DFT results

We ran PBEsol on zinc-blende BP (-1% axial strain in the [111] direction) and found that its longitudinal speed of sound in a polycrystal is 11.42 km/s, its transverse speed of sound in a polycrystal is 7.394 km/s and its elastic Debye temperature is 1072 K. In experiments on unstrained BP (adamantine, F-43m), the Debye temperature is 975 K (single crystal). When Sc2AlN3 [P-3m1] (+1% biaxial strain in the (10-10) plane) is calculated with PBE0, the theoretical band gap is 2.2 eV.